Simulation summary

At the r²SCAN level, Ho3NiGe2 [Pnma, no. 62] shows a volume of 22 Å³/atom.
At the HSE level, As2O5 [I213, no. 199] shows a net moment of 0.0 μB/atom.